First-principles data

monoclinic In2Al2PAs3 (space group Cm) was studied in LDA, where its shortest interatomic contact equals 2.411 angstrom.

orthorhombic CsCNO(0 0 1) surface (space group Pnma) (11.2-Å-thick slab) was studied in PBE+D4, where its IP equals 5.62 eV.